[r²SCAN+U+rVV10] Cs₂VCl₆ (space group I4/mmm): electron band mass = 3.20 m₀